TiNbAlC (P-6m2, no. 187) by rev-vdW-DF2 → formation energy from the elements -0.71 eV/atom